{"compound": "gaseous NI2⁻", "system": "triplet, in loosely held pieces, anion of: nitrogen diiodide", "method": "ωB97X-D3(BJ)", "vibrational zero-point energy [eV]": 0.054}
{"compound": "amorphous SiBCN with 8% H (modelled as Si28B24N54C8H10)", "system": "reaction Si-C + H2O → Si-OH + H-C of one molecule with one Si-C bond, at one 1.93 Å bond picked for a low transition state, with the attacked Si bonded to 3 N and 1 C, and the leaving C to 2 B and 2 Si at angles of 95°, 112° and 129° to the bond", "method": "transition-state theory on r2SCAN+rVV10", "remark": "not checked against measurements; the glass is a bond-switching model; other bonds change too; a higher saddle may lie on the way; no tunnelling or back reaction", "log10(A/s⁻¹) at 25 °C (ZPE term included in A)": 12.3, "log10(A/s⁻¹) at 400 °C (ZPE term included in A)": 12.4, "log10(A/s⁻¹) at 900 °C (ZPE term included in A)": 12.5}